DFT results

Calculations on LaPdAlGe2 [I-4m2] with r2SCAN yield a colour CIELAB (L*) of 77, a colour CIELAB (a*) of -3, a colour CIELAB (b*) of -1 and a colour CIELAB (C*) of 3.

With r2SCAN, we obtain for rhombohedral Al$_{8}$MgY$_{3}$ [R3m] a colour CIELAB (L*) of 84, a colour CIELAB (a*) of -2, a colour CIELAB (b*) of 3 and a colour CIELAB (C*) of 4.

Calculations on orthorhombic CuBa$_{2}$AsP [Cmc2$_{1}$] with r²SCAN+rVV10 yield a colour CIELAB (L*) of 61, a colour CIELAB (a*) of 3, a colour CIELAB (b*) of 0.00 and a colour CIELAB (C*) of 3.

With r²SCAN+U, we obtain for Ba2ZnFeO6 [Fm-3m] a colour CIELAB (L*) of 58, a colour CIELAB (a*) of -1, a colour CIELAB (b*) of 5 and a colour CIELAB (C*) of 5.

With r2SCAN, we obtain for tetragonal Ni$_{5}$HfP [P4/mmm] a colour CIELAB (L*) of 80, a colour CIELAB (a*) of -3, a colour CIELAB (b*) of 3 and a colour CIELAB (C*) of 4.

Calculations on hexagonal Sn$_{2}$Ga$_{3}$CuY$_{3}$ [P$\bar{6}$2m] with r2SCAN yield a colour CIELAB (L*) of 80, a colour CIELAB (a*) of -3, a colour CIELAB (b*) of 0.00 and a colour CIELAB (C*) of 3.

Calculations on La3AuGa2 [P4/mmm] with r2SCAN yield a colour CIELAB (L*) of 83, a colour CIELAB (a*) of -5, a colour CIELAB (b*) of 5 and a colour CIELAB (C*) of 7.

Calculations on cubic Fe$_{4}$TaMg [F$\bar{4}$3m] with r2SCAN yield a colour CIELAB (L*) of 80, a colour CIELAB (a*) of -2, a colour CIELAB (b*) of 5 and a colour CIELAB (C*) of 6.

With r2SCAN, we obtain for orthorhombic Cu$_{3}$La$_{2}$ [Cmce] a colour CIELAB (L*) of 83, a colour CIELAB (a*) of -1, a colour CIELAB (b*) of 10 and a colour CIELAB (C*) of 10.

With r2SCAN, we obtain for tetragonal In$_{5}$CoHf [P4/mmm] a colour CIELAB (L*) of 79, a colour CIELAB (a*) of -4, a colour CIELAB (b*) of -2 and a colour CIELAB (C*) of 4.

Calculations on Ba2SrAl2Sn2 [Immm] with r2SCAN yield a colour CIELAB (L*) of 72, a colour CIELAB (a*) of 0.00, a colour CIELAB (b*) of -2 and a colour CIELAB (C*) of 2.

With r2SCAN, we obtain for hexagonal ordered Hf$_{2}$Ge$_{0.5}$Si$_{0.5}$C [P$\bar{6}$m2] a colour CIELAB (L*) of 76, a colour CIELAB (a*) of -1, a colour CIELAB (b*) of -1 and a colour CIELAB (C*) of 1.

Calculations on tetragonal Co$_{2}$YLa$_{2}$B$_{2}$N$_{3}$ [I4/mmm] with r2SCAN yield a colour CIELAB (L*) of 69, a colour CIELAB (a*) of 0.00, a colour CIELAB (b*) of 5 and a colour CIELAB (C*) of 5.

Calculations on orthorhombic AuBa$_{2}$S$_{3}$ [Immm] with r²SCAN+rVV10 yield a colour CIELAB (L*) of 49, a colour CIELAB (a*) of 5, a colour CIELAB (b*) of -5 and a colour CIELAB (C*) of 7.

Calculations on rhombohedral Ti$_{2}$GeC [R$\bar{3}$m] with r2SCAN yield a colour CIELAB (L*) of 76, a colour CIELAB (a*) of -2, a colour CIELAB (b*) of -2 and a colour CIELAB (C*) of 3.

With r2SCAN, we obtain for Ti4Mo3Ir [Pmmm] a colour CIELAB (L*) of 80, a colour CIELAB (a*) of 0.00, a colour CIELAB (b*) of 3 and a colour CIELAB (C*) of 3.